First-principles data

* Ag$_2$HgGeSe$_4$ (space group I$\bar{4}$2m, no. 121), (101) facet: r²SCAN+rVV10 E$_{surf}$ 0.37 J/m^2
* Gd$_3$AlO (space group Pm$\bar{3}$m, no. 221), (111) facet: r²SCAN E$_{surf}$ 1.14 J/m^2
* Hf$_3$PdC (space group Cmcm, no. 63), (010) facet: r²SCAN E$_{surf}$ 2.03 J/m^2
* Na$_2$Ti$_2$Sb$_2$O (space group I4/mmm, no. 139), (001) facet: r²SCAN E$_{surf}$ 0.24 J/m^2
* Zn$_3$Al$_2$S$_6$ (space group R3, no. 146), (01$\bar{1}$2) facet: r²SCAN E$_{surf}$ 0.72 J/m^2
* PtTe (space group R$\bar{3}$m, no. 166), (0001) facet: r²SCAN+D4 E$_{surf}$ 0.29 J/m^2
* Cd$_2$Ge$_2$AsP$_3$ (space group C2, no. 5), (30$\bar{1}$) facet: r²SCAN+rVV10 E$_{surf}$ 0.84 J/m^2
* Hf$_4$TaN$_4$ (space group I4/m, no. 87), (001) facet: DFT-LDA E$_{surf}$ 2.01 J/m^2
* Be$_{15}$CrO$_{16}$ (space group Cm, no. 8), (021) facet: r²SCAN E$_{surf}$ 1.23 J/m^2
* NiAsO$_3$ (space group P$\bar{3}$1m, no. 162), (2$\bar{1}$$\bar{1}$1) facet: r²SCAN+U E$_{surf}$ 0.84 J/m^2
* Y$_2$Pt$_3$Cu (space group P6$_3$/mmc, no. 194), (10$\bar{1}$1) facet: r²SCAN E$_{surf}$ 1.54 J/m^2
* TbNiAl (space group P$\bar{6}$2m, no. 189), (10$\bar{1}$0) facet, non-spin-polarized: r²SCAN E$_{surf}$ 1.54 J/m^2